| Formula | Space group | System | Theory | Remark | Result |
|---|---|---|---|---|---|
| monoclinic hafnium oxide | - | osmium-for-hafnium substitution, net spin 3 μB at charge +1 and 2 μB at charge 0 | HSE06 hybrid DFT | - | mass-weighted displacement ΔQ between the charge states (+1/0) 1.62 amu^½ Å; largest displacement of an atom between the charge states (+1/0) 0.13 Å |
| low quartz (silica) | - | carbon at an interstitial site, net spin 0 μB at charge +2 and 1 μB at charge +1 | HISS | the same atoms are lower as another defect; one charge is never the lowest (negative U) | mass-weighted displacement ΔQ between the charge states (+2/+1) 9.16 amu^½ Å; largest displacement of an atom between the charge states (+2/+1) 1.16 Å |
| 4H-silicon carbide | - | iron at an interstitial site, net spin 2 μB at charge 0 and 1 μB at charge -1 | HISS | - | mass-weighted displacement ΔQ between the charge states (0/-1) 1.61 amu^½ Å; largest displacement of an atom between the charge states (0/-1) 0.17 Å |
| diamond cubic Si | Fd-3m | vacancy of Si next to interstitial H, net spin 0 μB at charge +1 and 1 μB at charge 0 | DD-r2SCAN | - | mass-weighted displacement ΔQ between the charge states (+1/0) 3.66 amu^½ Å; largest displacement of an atom between the charge states (+1/0) 0.35 Å |
| zinc-blende SiGe | F-43m | Co on Si's site, an ordered alloy, net spin 1 μB at charge 0 and 2 μB at charge -1 | DD-r2SCAN | may be a broken-symmetry spin state | mass-weighted displacement ΔQ between the charge states (0/-1) 1.82 amu^½ Å; largest displacement of an atom between the charge states (0/-1) 0.08 Å |
| β-Si3N4 | P63/m | Y on Si's site, net spin 1 μB at charge 0 and 0 μB at charge -1 | DD-r2SCAN | - | mass-weighted displacement ΔQ between the charge states (0/-1) 1.13 amu^½ Å; largest displacement of an atom between the charge states (0/-1) 0.11 Å |
| wurtzite gallium nitride | P6$_3$mc | gold-for-gallium substitution, net spin 1 μB at charge -1 and 0 μB at charge -2 | HSE06 hybrid DFT | - | mass-weighted displacement ΔQ between the charge states (-1/-2) 2.85 amu^½ Å; largest displacement of an atom between the charge states (-1/-2) 0.17 Å |
| IGZO | P2/m | complex of a nitrogen-for-oxygen substitution and the oxygen vacancy, with its cations ordered, on the O site with 2 Ga + 2 Zn neighbours at a mean 1.99 Å and the O site with 2 Ga + 2 Zn neighbours at a mean 2.03 Å, net spin 1 μB at charge 0 and 0 μB at charge -1 | r2SCAN meta-GGA | one charge is never the lowest (negative U); one charge would lose its carrier to a band | mass-weighted displacement ΔQ between the charge states (0/-1) 4.23 amu^½ Å; largest displacement of an atom between the charge states (0/-1) 0.32 Å |
| α-alumina | - | aluminum vacancy, net spin 3 μB at charge +2 and 2 μB at charge +1 | DD-r2SCAN | the same atoms are lower as another defect | mass-weighted displacement ΔQ between the charge states (+2/+1) 1.60 amu^½ Å; largest displacement of an atom between the charge states (+2/+1) 0.17 Å |